Computed values

- hexagonal BiCaCu in P63mc: PBEsol+D3 density of electronic states g(E) within roughly 0.2 eV on either side of the Fermi level 0.071 states/eV per atom